DFT results

| formula | symmetry | case | functional | theoretical energy gap [eV] | measured |
|---|---|---|---|---|---|
| C2H2N6O4 | P21/c | - | HSE06+D3(BJ) | 5.0 | - |
| IrCuLa2As2O2 | P-4m2 | (001) plane strained biaxially by -4.5% | HSE06 hybrid DFT | 0.0 | - |
| Zn4Cu3Ag | P4/mmm | [001] axis strained uniaxially by -1.5% | DFT-LDA | 0.0 | - |
| ScRh3B | Pm-3m | - | PBEsol+DMFT | 0.0 | - |
| AlAgIrNb | P42/mmc | - | DFT-LDA | 0.0 | - |
| AuZnGa2 | Cmcm | - | HSE06 hybrid DFT | 0.0 | - |
| TiSi | Cmmm | +1.5% uniaxial strain along [001] | r2SCAN meta-GGA | 0.0 | unstrained TiSi (Pnma): band gap = 0 eV (metallic, no gap) |
| PbAu3Mg4 | R-3m | - | DFT-LDA | 0.0 | - |
| Al3Pt2 | P-3m1 | +1.5% [0001]/[1-100] shear strain | TM | 0.0 | - |
| CuCNSe | P63mc | - | HSE06 hybrid DFT | 3.1 | - |
| Y2BaSe3 | P-3m1 | P-3m1 atomic arrangement | HSE06 hybrid DFT | 0.0 | - |
| PtIrBaO6 | P312 | +1% biaxial (0001) strain at constant perpendicular cell length | M06-SX | 1.5 | - |